Computed values

orthorhombic ordered Cd$_{0.1}$Zn$_{0.9}$ (#38), (001) biaxial strain, ε = -1.5% by DFT-r2SCAN (remark: doubtful) -> strain energy 1.285 meV per atom
antifluorite K$_{2}$Te, (110) biaxial strain, ε = +0.5% by MACE-MPA-0 (machine-learned potential) -> strain energy 0.199 meV per atom, mean in-plane stress σ$_{∥}$ (positive = tensile) 0.135 GPa
GaAlAs2 (Cm), +2% biaxial strain in the (001) plane by GFN1-xTB (tight binding) -> strain energy 5.346 meV per atom, mean in-plane stress σ$_{∥}$ (positive = tensile) 1.813 GPa
BiSbSeTe2 (Cm), +3% biaxial strain in the (001) plane, other dimensions held by PET-OMat-S+D3(BJ) (machine-learned potential) -> strain energy 11.78 meV per atom, mean in-plane stress σ$_{∥}$ (positive = tensile) 1.728 GPa
LiNbO3-type ZnTiO3 (R3c), +1.5% uniaxial strain along [1-100], other dimensions held by rigid-ion Morse (force field) -> strain energy 2.441 meV per atom, uniaxial stress σ (positive in tension) 5.048 GPa
rhombohedral ordered Sn$_{0.2}$Ge$_{0.8}$ (#160), +2.4% (010) biaxial strain, out-of-plane dimension fixed by GFN1-xTB (tight binding) -> strain energy 13.28 meV per atom, mean in-plane stress σ$_{∥}$ (positive = tensile) 3.219 GPa
rhombohedral Ge$_{2}$ZrTiO$_{6}$ (#160), +1.2% uniaxial deformation along [0001] by DFT-PBEsol -> strain energy 0.471 meV per atom, uniaxial stress σ (positive in tension) 1.223 GPa
hexagonal Hf$_{2}$P (#189), (0001) biaxial strain, ε = -1.5% by MACE-MPA-0 (machine-learned potential) -> strain energy 7.091 meV per atom, mean in-plane stress σ$_{∥}$ (positive = tensile) -4.384 GPa
NbNi9Ga2 (P4/mmm), +2% biaxial strain in the (001) plane by PET-OMat-S (machine-learned potential) -> strain energy 6.489 meV per atom, mean in-plane stress σ$_{∥}$ (positive = tensile) 4.197 GPa
SrCaZrTiO6 (I-4), -2% uniaxial strain along [100] by DFT (LDA) -> strain energy 3.376 meV per atom, uniaxial stress σ (positive in tension) -4.521 GPa
Ba2YNbO6 (Fm-3m), +3.6% shear strain between [110] and [001] by PET-OMAD-S (machine-learned potential) -> strain energy 3.749 meV per atom, shearing stress (τ) 2.252 GPa
HfPt$_{3}$Se$_{8}$, nanosheet, in-plane strain: +2.4%, biaxial by GFN1-xTB (tight binding) -> strain energy 9.178 meV per atom, avg. in-plane σ$_{2D}$ (tension > 0) 1.466 N/m
monoclinic ordered WS$_{1.5}$Se$_{0.5}$ (#8), (100) biaxial strain, ε = -2% by DFT (LDA) (remark: doubtful: it includes the strain energy of another functional's geometry) -> strain energy 3.766 meV per atom
orthorhombic Cu$_{12}$Sn$_{3}$Sb (#25), +1.5% (001) biaxial strain, out-of-plane dimension fixed by DFT-r2SCAN (remark: doubtful) -> strain energy 4.757 meV per atom
TiWO5 (Pmn21), -0.5% biaxial strain in the (010) plane by PET-OMat-S (machine-learned potential) -> strain energy 0.826 meV per atom, mean in-plane stress σ$_{∥}$ (positive = tensile) -1.982 GPa
cubic Mo (#229), (001) biaxial strain, ε = +1.6% by MEAM (force field) -> strain energy 12.51 meV per atom, mean in-plane stress σ$_{∥}$ (positive = tensile) 7.786 GPa
Al2SeS (Pmn21), -1.6% uniaxial strain along [100] by PET-OMat-S (machine-learned potential) -> strain energy 1.732 meV per atom, uniaxial stress σ (positive in tension) -1.354 GPa
monoclinic Ti$_{4}$MoAl$_{3}$ (#8), -3% (100) biaxial strain, out-of-plane dimension fixed by PET-OMAD-S (machine-learned potential) -> strain energy 27.02 meV per atom, mean in-plane stress σ$_{∥}$ (positive = tensile) -9.746 GPa
orthorhombic CdZnSnO$_{4}$ (#51), +1.6% (001) biaxial strain, out-of-plane dimension fixed by DFT-PBE -> strain energy 5.700 meV per atom, mean in-plane stress σ$_{∥}$ (positive = tensile) 4.355 GPa
tetragonal CoNiSi$_{4}$ (#123), (001) biaxial strain, ε = +1% by GFN1-xTB (tight binding) -> strain energy 0.911 meV per atom, mean in-plane stress σ$_{∥}$ (positive = tensile) 0.734 GPa
orthorhombic LaBi$_{2}$ (#64), (010) biaxial strain, ε = -2% by PET-OMat-S (machine-learned potential) -> strain energy 9.272 meV per atom, mean in-plane stress σ$_{∥}$ (positive = tensile) -2.245 GPa
defect chalcopyrite ZnGa$_{2}$S$_{4}$ (#82), -1% uniaxial deformation along [100] by PET-OMAD-S (machine-learned potential) -> strain energy 0.302 meV per atom, uniaxial stress σ (positive in tension) -0.475 GPa
CoNiGeSi (P21/m), -1% biaxial strain in the (010) plane by MACE-MPA-0 (machine-learned potential) -> strain energy 1.033 meV per atom, mean in-plane stress σ$_{∥}$ (positive = tensile) -1.309 GPa
orthorhombic BaSrTi$_{2}$O$_{6}$ (#44), (001) biaxial strain, ε = -1.5% by rigid-ion Morse (force field) (remark: doubtful) -> strain energy 6.327 meV per atom, mean in-plane stress σ$_{∥}$ (positive = tensile) -5.549 GPa